1. Nb4O5 (Cmmm, no. 65): r2SCAN modulus of elasticity in shear 116 GPa, E 297 GPa
2. Ba2S3 (I41md, no. 109): r2SCAN modulus of elasticity in shear 16 GPa, E 41 GPa